Co2IrNb (Amm2), uniaxially strained by +2% along [010] by r²SCAN → maximum first-shell bond length around cobalt 2.914 Å, mean transverse normal strain -0.534 %
CoV5 (Cmmm) by r²SCAN → maximum first-shell bond length around cobalt 2.547 Å
MnCoB2 (Pmc21), at 4 GPa by PBEsol → maximum first-shell bond length around cobalt 2.128 Å, ΔV/V -1.280 %
AgAl4CoRu3 (Fmm2), biaxially strained by +1.2% in the (001) plane by r²SCAN → maximum first-shell bond length around cobalt 3.136 Å, perpendicular strain ε_⊥ along the (001) normal -1.620 %
Al3CoNi (Imm2), biaxially strained by +0.5% in the (100) plane by r²SCAN → maximum first-shell bond length around cobalt 2.442 Å, perpendicular strain ε_⊥ along the (100) normal -0.346 %
RuCoNiCu2Al5 (Amm2), -1.2% uniaxial strain along [001] by PBEsol → maximum first-shell bond length around cobalt 2.996 Å, mean transverse normal strain 0.338 %
CoFe5 (Amm2), uniaxially strained by +1.6% along [100] by PBEsol (remark: doubtful) → maximum first-shell bond length around cobalt 2.450 Å, mean transverse normal strain -0.222 %
FeCoB2 (Amm2), +3% biaxial strain in the (100) plane by PBEsol → maximum first-shell bond length around cobalt 2.169 Å, perpendicular strain ε_⊥ along the (100) normal -3.070 %